First-principles data

bare Si(100), with buckled dimers (p(2×2)), etch step SF6(g) → 3 F (each on 1 Si) + SF3 (on 1 Si) (SF6 breaking its S-F bond), 1.18 nm² cell by HSE06-D3(BJ)//r2SCAN+rVV10 (remark: not checked against measurements) → adsorption energy of the reactant in the initial state, negative when bound -0.27 eV, energy of reaction, separated reactants to product -8.13 eV